[r²SCAN molecular dynamics] F-dosed clean W(110), 14.2 F atoms/nm², one impact of a neutral 25 eV Ar atom, normal incidence, aimed 0.1 Å from the highest W atom, on a line passing 1.27 Å from F 1.6 Å above the top and 1.48 Å from F 1.6 Å above the top, slab at 0 K, depth measured below the host's highest atom, negative above it (remark: one trajectory, not a mean): projectile depth at 55 fs = -2.16 angstrom, projectile depth at 74 fs = -2.77 angstrom, projectile depth at 92.6 fs = -3.37 angstrom, projectile depth at 113.1 fs = -4.02 angstrom
[r²SCAN molecular dynamics] m-HfO2(-111) fluorinated to 18.3 F atoms/nm², one impact of a neutral 25 eV Xe atom, normally incident, aimed 1.14 Å from F at height 1.0 Å and 1.30 Å from Hf at depth 0.5 Å, substrate temperature 0 K, depths relative to the highest substrate atom, negative above it (remark: one trajectory, not a mean): projectile depth at 66.1 fs = -1.04 angstrom, projectile depth at 90.1 fs = -0.71 angstrom, projectile depth at 165.1 fs = -1.32 angstrom, projectile depth at 222.1 fs = -2.49 angstrom, projectile depth at 249.1 fs = -3.11 angstrom, projectile depth at 303.1 fs = -4.38 angstrom
[r²SCAN molecular dynamics] SiO2(101) (α-cristobalite), 4.9 nm⁻² single silanols + 2.5 nm⁻² added HF, one impact of a neutral 25 eV Ar atom, vertical incidence, aimed 0.1 Å from the highest Si, line passing 0.65 Å from an F at z = +0.4 Å and 0.10 Å from an Si at z = −1.1 Å (z up from the top), slab 0 K, depth below the host's top atom, negative above (remark: one trajectory, not a mean): projectile depth at 1.2 fs = -3.53 angstrom, projectile depth at 7.1 fs = -2.88 angstrom, projectile depth at 13 fs = -2.24 angstrom, projectile depth at 20.4 fs = -1.54 angstrom, projectile depth at 30.8 fs = -0.95 angstrom, projectile depth at 43.4 fs = -0.47 angstrom
[r²SCAN molecular dynamics] (100)-oriented Si slab with a 2×1 reconstruction and every dimer atom singly terminated by Cl, one impact of a neutral 25 eV Xe atom, incident along the surface normal, on a trajectory passing 1.91 Å from the Si atom 1.2 Å below the top and 0.14 Å from the Si atom 2.5 Å below the top, substrate at 0 K, depth measured down from the topmost host atom, negative above it (remark: one trajectory, not a mean): projectile depth at 1.3 fs = -5.06 angstrom, projectile depth at 11.6 fs = -4.44 angstrom, projectile depth at 22.3 fs = -3.79 angstrom, projectile depth at 33.2 fs = -3.14 angstrom, projectile depth at 44.5 fs = -2.49 angstrom, projectile depth at 56.1 fs = -1.84 angstrom
[r²SCAN molecular dynamics] initially bare TiN(100), after adding 8.4 O per nm², one impact of a neutral 25 eV Ar atom, incident along the normal, aimed at a point 0.1 Å from the highest Ti atom, on a line that passes 0.10 Å from Ti at the top and 1.90 Å from O 0.2 Å above the top, slab at 0 K, depths below the host's highest atom, negative above it (remark: one trajectory, not a mean): projectile depth at 1.2 fs = -4.26 angstrom, projectile depth at 7.1 fs = -3.61 angstrom, projectile depth at 13 fs = -2.96 angstrom, projectile depth at 18.9 fs = -2.31 angstrom, projectile depth at 24.9 fs = -1.70 angstrom, projectile depth at 28.7 fs = -1.41 angstrom